First-principles data

Q: What does DFT-HSE06 give for K2AtF [P4/nmm]?
A: The calculated band gap Eg is 4.5 eV.

Task: estimate the DFT-r2SCAN result for Mg2CrH6 [Fm-3m].
Answer: calculated band gap Eg 0.0 eV